First-principles data

YSc2N3 (No. 63) was studied in MACE-MPA-0 (machine-learned potential), where its G_Hill equals 143.5 GPa, its VRH Young's modulus equals 342.7 GPa, its Poisson's ratio (Hill) equals 0.194, its longitudinal sound speed in the polycrystalline material equals 8.871 km s⁻¹, its v_t (polycrystal) equals 5.464 km s⁻¹ and its Debye characteristic temperature from elastic data equals 769.0 K.
Within EAM (force field), TiCo2Cu (P3m1) is found to have a G_Hill of 40.08 GPa, a VRH Young's modulus of 108.1 GPa, a C11 of 168.2 GPa, a C12 of 107.3 GPa, a C13 of 73.82 GPa and a C33 of 222.1 GPa.
Mn (No. 225) was studied in SevenNet-l3i5 (machine-learned potential), where its G_Hill equals 111.4 GPa, its VRH Young's modulus equals 294.4 GPa, its C11 equals 346.0 GPa, its C12 equals 238.1 GPa, its C44 equals 180.3 GPa and its Poisson's ratio (Hill) equals 0.321. In experiments on Mn (A12, I-43m), the Poisson's ratio is 0.236. In experiments on Mn (α, I-43m), the shear modulus is 79.5 GPa. In experiments on Mn (α, complex cubic, I-43m), the Young's modulus is 200 GPa.
Within SevenNet-l3i5 (machine-learned potential), ZrPbSi2O8 (No. 47) is found to have a G_Hill of 74.06 GPa and a VRH Young's modulus of 194.8 GPa.
Within PET-OMat-S (machine-learned potential), B2 NiGa (cell parameters taken from NiAl) is found to have a G_Hill of 49.08 GPa, a VRH Young's modulus of 134.3 GPa, a C11 of 195.9 GPa, a C12 of 157.4 GPa, a C44 of 89.98 GPa and a Poisson's ratio (Hill) of 0.368.
Within MACE-MPA-0 (machine-learned potential), Ca6GaN5 (No. 193) is found to have a G_Hill of 29.23 GPa, a VRH Young's modulus of 77.66 GPa, a C11 of 144.0 GPa, a C12 of 59.14 GPa, a C13 of 29.26 GPa and a C33 of 157.1 GPa.
ordered Al0.5In0.5N (No. 129) was studied in PET-OMAD-S (machine-learned potential), where its G_Hill equals 125.5 GPa, its VRH Young's modulus equals 309.4 GPa, its C11 equals 425.6 GPa, its C12 equals 43.60 GPa, its C13 equals 122.2 GPa and its C33 equals 313.5 GPa.
Within MACE-MPA-0 (machine-learned potential), SC16 AlAs is found to have a G_Hill of 34.55 GPa, a VRH Young's modulus of 87.51 GPa, a C11 of 104.0 GPa, a C12 of 41.68 GPa, a C44 of 37.03 GPa and a Poisson's ratio (Hill) of 0.266. In the lab, AlAs (F-43m) shows a shear modulus of 42.4 GPa and a Young's modulus of 116 GPa. In the lab, AlAs (zincblende, F-43m) shows a Poisson's ratio of 0.26.
ordered MgS0.8Se0.2 (No. 160) was studied in PET-MAD-S 1.6 (machine-learned potential), where its G_Hill equals 19.75 GPa, its VRH Young's modulus equals 52.95 GPa, its C11 equals 84.45 GPa, its C12 equals 45.31 GPa, its C13 equals 37.43 GPa and its C33 equals 90.03 GPa.
Within MACE-MPA-0 (machine-learned potential), Ni2CuAl2 (No. 156) is found to have a G_Hill of 55.33 GPa, a VRH Young's modulus of 144.4 GPa, a C11 of 195.9 GPa, a C12 of 101.6 GPa, a C13 of 64.11 GPa and a C33 of 261.7 GPa.
Within r2SCAN, In2GaN3 (No. 156) is found to have a G_Hill of 66.11 GPa, a VRH Young's modulus of 173.2 GPa, a C11 of 241.0 GPa, a C12 of 109.0 GPa and a C13 of 95.72 GPa.
Ga5PAs4 (I-4) was studied in GFN1-xTB (tight binding), where its G_Hill equals 30.31 GPa, its VRH Young's modulus equals 77.57 GPa, its C11 equals 93.41 GPa, its C12 equals 38.42 GPa, its C13 equals 44.37 GPa and its C33 equals 86.76 GPa.
Hf2NbMo2C5 (No. 139) was studied in PET-MAD-S 1.6 (machine-learned potential), where its G_Hill equals 135.0 GPa, its VRH Young's modulus equals 344.5 GPa, its C11 equals 428.2 GPa, its C12 equals 236.3 GPa, its C13 equals 98.69 GPa and its C33 equals 578.5 GPa.
TaTi4N5 (No. 187) was studied in PET-OMat-S (machine-learned potential), where its G_Hill equals 176.2 GPa, its VRH Young's modulus equals 433.8 GPa, its C11 equals 518.8 GPa, its C12 equals 124.8 GPa, its C13 equals 111.0 GPa and its C33 equals 700.8 GPa.
ordered Ba0.5Sr0.5In3 (No. 225) was studied in PET-MAD-S 1.6 (machine-learned potential), where its G_Hill equals 20.11 GPa, its VRH Young's modulus equals 49.99 GPa, its C11 equals 52.82 GPa, its C12 equals 22.24 GPa, its C44 equals 24.15 GPa and its Poisson's ratio (Hill) equals 0.243.
B3 ZnO was studied in PBEsol+D3, where its G_Hill equals 18.64 GPa, its VRH Young's modulus equals 53.42 GPa, its C44 equals 44.27 GPa, its v_t (polycrystal) equals 1.796 km s⁻¹ and its Debye characteristic temperature from elastic data equals 267.9 K. Experimentally, ZnO (P63mc) has a Young's modulus of 123 GPa, a transverse speed of sound of 2.84 km/s (293 K) and a Debye temperature of 415 K. Experimentally, ZnO (hexagonal, P63mc) has a shear modulus of 45 GPa (293 K, polycrystal average from single-crystal data).
Within PBEsol, HgTe (No. 154) is found to have a G_Hill of 14.95 GPa, a VRH Young's modulus of 38.75 GPa, a C11 of 48.08 GPa, a C12 of 16.47 GPa and a C13 of 25.82 GPa. Measurements on HgTe (F-43m) find a shear modulus of 14.6 GPa (290 K, Hill average from single-crystal stiffnesses) and a Young's modulus of 39.4 GPa (290 K, Hill average from single-crystal stiffnesses).
Within EAM (force field), Ag3Al5 (No. 38) is found to have a G_Hill of 28.79 GPa and a VRH Young's modulus of 78.96 GPa.
B3 ZrC was studied in PET-OMat-S (machine-learned potential), where its G_Hill equals 41.28 GPa, its VRH Young's modulus equals 112.3 GPa, its C11 equals 170.2 GPa, its C12 equals 116.3 GPa, its C44 equals 54.95 GPa and its Poisson's ratio (Hill) equals 0.361. Experiment gives ZrC (B1, Fm-3m) a Young's modulus of 400 GPa. Experiment gives ZrC (Fm-3m) a shear modulus of 162 GPa (298 K). Experiment gives ZrC (cubic, Fm-3m) a Poisson's ratio of 0.19.
HfZr5N6 (No. 187) was studied in PET-OMat-S (machine-learned potential), where its G_Hill equals 138.8 GPa, its VRH Young's modulus equals 347.4 GPa, its C11 equals 441.8 GPa, its C12 equals 138.2 GPa, its C13 equals 116.5 GPa and its C33 equals 471.7 GPa.
SiO2 (I41/amd) was studied in PBE, where its G_Hill equals 150.3 GPa, its VRH Young's modulus equals 368.1 GPa, its C11 equals 450.6 GPa, its C12 equals 107.3 GPa and its C13 equals 137.3 GPa. Measurements on SiO2 (amorphous) find a Young's modulus of 70 GPa (bulk). Measurements on SiO2 (amorphous, glass) find a shear modulus of 31 GPa.
Within MACE-MPA-0 (machine-learned potential), PdCuSn8 (No. 21) is found to have a G_Hill of 12.28 GPa and a VRH Young's modulus of 34.12 GPa.
Within LDA, SrBiO2Cl (No. 63) is found to have a G_Hill of 21.69 GPa and a VRH Young's modulus of 57.29 GPa.
TaNi3Cu3Ga (No. 47) was studied in MACE-MPA-0 (machine-learned potential), where its G_Hill equals 56.12 GPa and its VRH Young's modulus equals 150.2 GPa.
Zr3Si3N8 (Pm) was studied in PET-MAD-S 1.6 (machine-learned potential), where its G_Hill equals 33.28 GPa, its VRH Young's modulus equals 93.95 GPa, its Poisson's ratio (Hill) equals 0.412, its longitudinal sound speed in the polycrystalline material equals 7.363 km s⁻¹, its v_t (polycrystal) equals 2.853 km s⁻¹ and its Debye characteristic temperature from elastic data equals 403.1 K.
Within MACE-MPA-0 (machine-learned potential), Sc2Ti2Se7 (No. 12) is found to have a G_Hill of 14.63 GPa, a VRH Young's modulus of 37.86 GPa, a Poisson's ratio (Hill) of 0.294, a longitudinal sound speed in the polycrystalline material of 3.570 km s⁻¹, a v_t (polycrystal) of 1.928 km s⁻¹ and a Debye characteristic temperature from elastic data of 210.2 K.
Within PBEsol, ordered CdS0.75Te0.25 (No. 156) is found to have a G_Hill of 15.27 GPa, a VRH Young's modulus of 41.88 GPa, a C11 of 76.40 GPa, a C12 of 46.58 GPa, a C13 of 39.28 GPa and a C33 of 86.21 GPa.
Within SevenNet-0 (machine-learned potential), Sr2RuNbO6 (No. 123) is found to have a G_Hill of 62.42 GPa, a VRH Young's modulus of 165.5 GPa, a Poisson's ratio (Hill) of 0.326, a longitudinal sound speed in the polycrystalline material of 6.431 km s⁻¹, a v_t (polycrystal) of 3.270 km s⁻¹ and a Debye characteristic temperature from elastic data of 461.3 K.
Nb2CrSi6 (C222) was studied in PET-OMat-S (machine-learned potential), where its G_Hill equals 121.1 GPa and its VRH Young's modulus equals 295.8 GPa.
Within PBE, antiperovskite Sc3AlC (Pm-3m) (on the lattice of Sc3GaC) is found to have a G_Hill of 87.26 GPa, a VRH Young's modulus of 206.4 GPa, a C11 of 235.4 GPa, a C12 of 45.07 GPa, a C44 of 82.34 GPa and a Poisson's ratio (Hill) of 0.183.
LiMgAs (No. 62) was studied in PET-OMAD-S (machine-learned potential), where its G_Hill equals 32.94 GPa and its VRH Young's modulus equals 79.62 GPa.
ordered MnS0.5Te0.5 (No. 156) was studied in PET-OMat-S (machine-learned potential) (remark: not the ground state), where its G_Hill equals 9.80 GPa, its VRH Young's modulus equals 26.77 GPa, its C11 equals 46.45 GPa, its C12 equals 24.80 GPa, its C13 equals 22.76 GPa and its C33 equals 67.18 GPa.